{"formula": "hydroxylated m-HfO₂(001) surface at a bridging OH coverage of 7.6 nm⁻²", "case": "band of the antisymmetric Hf-O stretch of O bonded to three Hf (mixed with the symmetric Hf-O stretch of OH bonded to two Hf; the 3rd highest in wavenumber of 3 such; one mode per cell) at the reacting site after the step O-H* + HfCl4 → O-HfCl3* + HCl, 1.1 nm² cell", "xc": "r2SCAN+rVV10", "remark": "such values missed their lab check in r2SCAN+rVV10; the product may have lower forms; less sure, as it couples to atoms that were held", "harmonic wavenumber [cm-1]": 513, "harmonic wavenumber with D in place of H [cm-1]": 509}
{"formula": "ring fragment cyclo[C(CH)CCHCHCH] adsorbed on the Al-terminated Ni₂Al₃(101̄1) facet", "xc": "rev-vdW-DF2", "remark": "this method missed its lab check", "formation energy (against CH4(g) and H2(g)) [eV]": 6.20}
{"formula": "A-type La₂O₃", "case": "Oᵢ-Zr_La pair, charge +1, on the O site with 6 La at 2.73 Å", "xc": "r²SCAN", "remark": "such values missed their lab check", "initial-state O 1s binding-energy shift from the perfect crystal (one atom 1.1 Å from the defect's centre) [eV]": 2.58, "initial-state O 1s binding-energy shift from the perfect crystal (one atom 2.0 Å from the defect's centre) [eV]": 0.37, "initial-state O 1s binding-energy shift from the perfect crystal (one atom 2.2 Å from the defect's centre) [eV]": 0.36, "initial-state O 1s binding-energy shift from the perfect crystal (one atom 2.3 Å from the defect's centre) [eV]": 0.24, "initial-state O 1s binding-energy shift from the perfect crystal (one atom 2.4 Å from the defect's centre) [eV]": 2.57, "initial-state O 1s binding-energy shift from the perfect crystal (one atom 2.9 Å from the defect's centre) [eV]": 0.43}
{"formula": "rock-salt MgO", "case": "Sc_Mg-B_Mg pair, charge -1, spin 1/2, about Cs symmetry, nucleus: Mg with 6 O at 2.05 to 2.12 Å, 3.31 Å from the atom with the most spin", "xc": "PBEsol on HSE06 geometries", "quadrupole coupling eQVzz/h of ²⁵Mg [MHz]": -0.49, "net spin on the atom (in its Voronoi cell) [electrons]": 0.007}
{"formula": "a regular Si-Si bond near the interface of SiO2 on Si0.75Ge0.25(001) strained to Si", "case": "1.6 Å into the Si0.75Ge0.25 from interface 1, total charge 0, reaction: Si-Si + H2S → Si-SH + H-Si", "xc": "HISS + transition-state theory with a kT/h prefactor", "remark": "one path at one site in one model; an end point may not be fully relaxed; more than one step, with one saddle converged; the products have a lower arrangement; not checked against measurements", "log10 of the zero-point-corrected reverse rate per second (at 125 °C)": -1.6, "log10 of the zero-point-corrected reverse rate per second (at 400 °C)": 4.6}
{"formula": "initially bare Ag(111), after adsorbing 3.5 N per nm²", "case": "0.86 nm² cell", "xc": "r2SCAN+rVV10", "remark": "a rebuilt layer, which a real surface needn't reach", "mean Bader charge before the modification (surface Ag bonded to 1 N of the added atoms) [e]": -0.02, "mean Bader charge after the modification (surface Ag bonded to 1 N of the added atoms) [e]": 0.17, "mean length of the intact back bonds to Ag before the modification (surface Ag bonded to 1 N of the added atoms) [Å]": 2.881, "mean length of the intact back bonds to Ag after the modification (surface Ag bonded to 1 N of the added atoms) [Å]": 2.899}
{"formula": "reaction Si3H8* + F* → SiH3SiH2SiH2* + HF* on Si-terminated IrSi(011) (axes b < a < c) precovered with 5.1 F per nm²", "case": "1.57 nm² cell", "xc": "r2SCAN+rVV10//rev-vdW-DF2", "remark": "the same calculation in rev-vdW-DF2 missed its lab check on clean surfaces' barriers; the barrier may be too high, as the path starts above the reactants' lowest state; the layer rearranges into a higher form than its reference, and a lower one may exist; only an estimate, as no saddle converged; further bonds break past the saddle", "reverse activation barrier from the separately adsorbed products [eV]": 1.93}
{"formula": "TiSi2", "sg": "Fddd", "case": "free-standing 1.24 nm thick (111) film, with a the shortest axis and c the longest, 20 atomic layers, both faces Si-terminated and cut 0.28 Å above the next Si layer, with 4.4 O atoms/nm² adsorbed in an ordered layer on the top face, 300 K, current along [1-10]", "xc": "PBEsol on rescaled r2SCAN geometries", "remark": "not checked against measurements; partly reconstructed from the ideal cut", "ballistic conductance per width [G₀/nm]": 6.84, "ballistic conductance per cross-sectional area [×10¹⁵ S/m²]": 0.429, "ratio to the bulk's ballistic conductance per area": 0.687, "ratio to the bulk's conductivity (at the same constant relaxation time)": 0.336}